According to PBE, a neutral missing Ti atom (V_{Ti}) in Pt3Ti in #139 has a change of the net moment by a vacancy of 0.00 μB.
At the r²SCAN+rVV10 level, a neutral missing N atom (V_{N}) in Ca3NaN in #194 shows a change of the net moment by a vacancy of 0.00 μB.
At the r2SCAN level, a neutral missing O atom (Va_{O}) in V2CaO6 in #12 shows a change of the net moment by a vacancy of 2 μB.
At the r2SCAN level, a neutral O vacancy in BaTa2O3(AsO4)2 in R32 shows a change of the net moment by a vacancy of 0.00 μB.
At the r²SCAN+rVV10 level, a neutral Se vacancy in Cu2GaAlSe4 in I-4 shows a change of the net moment by a vacancy of 0.00 μB.
According to r2SCAN, a neutral missing Cd atom (V_{Cd}) in HfCdRb2O4 in #10 has a change of the net moment by a vacancy of 0.00 μB.
At the r2SCAN level, a neutral missing Zn atom (V_{Zn}) in ZnPt2Ti in #225 shows a change of the net moment by a vacancy of 0.00 μB.
At the r²SCAN+rVV10 level, a neutral missing S atom (V_{S}) in Zr2Sb2S7 in #164 shows a change of the net moment by a vacancy of 0.00 μB.
At the r2SCAN level, a neutral missing O atom (V_{O}) in BiKO3 in #148 shows a change of the net moment by a vacancy of 0.00 μB.
According to r²SCAN+rVV10, a neutral missing S atom (V_{S}) in Zr2Bi2S7 in #166 has a change of the net moment by a vacancy of 0.00 μB.
According to r2SCAN, a neutral missing Si atom (V_{Si}) in beryl (Al2Be3Si6O18) has a change of the net moment by a vacancy of 0.00 μB.
According to r2SCAN, a neutral missing Ag atom (V_{Ag}) in Ag2Si2O5 in #7 has a change of the net moment by a vacancy of 1 μB.
According to r2SCAN, a neutral missing O atom (V_{O}) in Sn2La2O7 in #227 has a change of the net moment by a vacancy of 0.00 μB.
According to r2SCAN, a neutral missing O atom (Va_{O}) in VO4B in #143 has a change of the net moment by a vacancy of 2 μB.
At the r²SCAN+U level, a neutral missing O atom (Va_{O}) in VNaTeO6 in #46 shows a change of the net moment by a vacancy of 0.00 μB.
At the r2SCAN level, a neutral O vacancy in LaCuO3 in R-3c shows a change of the net moment by a vacancy of 0.00 μB.
At the r2SCAN level, a neutral missing O atom (V_{O}) in TaSbO5 in #2 shows a change of the net moment by a vacancy of 0.00 μB.